First-principles data

Compound  Space group  Case  Method  Remark  Trapping energy [eV]
In2GeSe  I-42d  self-trapped electron  r2SCAN+rVV10  no self-trapped carrier was found  0.00